formula & space group & system & functional & remark & result \\
\hline
ScOI & P2/c, monoclinic & on the lattice of FeOI & rVV10 & - & hole mass (harmonic mean over directions) 0.702 m_e \\
Ti2PtNiSi2 & R3m, rhombohedral & - & LAK & - & hole mass (harmonic mean over directions) 1.056 m_e \\
Ba2ZnP2 & Cmc21 & - & r2SCAN & - & hole mass (harmonic mean over directions) 0.356 m_e \\
C16H4I4N4 & P-1 & - & r²SCAN+D3(BJ) & doubtful & hole mass (harmonic mean over directions) 0.980 m_e \\
C5RuSe5 & C2/c, monoclinic & - & r²SCAN+rVV10 & - & hole mass (harmonic mean over directions) 1.050 m_e \\
MgSc2GeO6 & P-6m2, hexagonal & - & r2SCAN & - & hole mass (harmonic mean over directions) 1.526 m_e \\
Lu3Cu3SeS5 & P31m & +1.5% shear strain between [1-100] and [11-20] & r2SCAN & - & hole mass (harmonic mean over directions) 0.546 m_e; energy relative to the unstrained cell 0.656 meV/atom; shear stress 0.708 GPa \\
W3Se2Te4 & P3m1 & -1.6% uniaxial strain along [1-100] & SCAN & - & hole mass (harmonic mean over directions) 0.620 m_e \\
Sr3NiO4 & Pm-3m, cubic & on the lattice of Sr3PbO4 & TASK & - & hole mass (harmonic mean over directions) 1.153 m_e; largest spin moment on one atom 1.692 μB \\
Zn2OCl2 & Fddd & - & LDA & - & hole mass (harmonic mean over directions) 1.508 m_e \\
La2Zr2O7 & C2/m, monoclinic & -3% biaxial strain in the (001) plane & r2SCAN & doubtful & hole mass (harmonic mean over directions) 1.623 m_e \\
MnGeO2 & Cmc21, orthorhombic & +2% biaxial strain in the (010) plane, other dimensions held & r²SCAN+rVV10 & doubtful & hole mass (harmonic mean over directions) 1.629 m_e \\
GaBN2 & P3m1, trigonal & -1% biaxial strain in the (0001) plane & WC & - & hole mass (harmonic mean over directions) 0.716 m_e \\
rhombohedral S & - & +0.75% biaxial strain in the (0001) plane & r2SCAN & - & hole mass (harmonic mean over directions) 2.850 m_e \\
C14H14N4O4 & P-1, triclinic & at 4 GPa & GLLB-SC & doubtful & hole mass (harmonic mean over directions) 6.279 m_e \\
InGa6As7 & R3m, rhombohedral & - & r2SCAN & - & hole mass (harmonic mean over directions) 0.146 m_e \\